First-principles data

Sr2ErMoO6 (P21/c) by r2SCAN+U => centroid of the Sr-projected phonon DOS 127 cm⁻¹, centroid of the Er-projected phonon DOS 149 cm⁻¹, centroid of the Mo-projected phonon DOS 260 cm⁻¹, centroid of the O-projected phonon DOS 384 cm⁻¹
half-Heusler MgPdSb by r²SCAN => relative volume increase due to zero-point motion 0.48 % of volume, equilibrium volume at room temperature 21.06 Å3/atom, density at room temperature 6.63 g/cm^3, bulk modulus without zero-point or thermal effects 90 GPa, bulk modulus of elasticity at 0 K 88 GPa, bulk modulus of elasticity at room temperature 85 GPa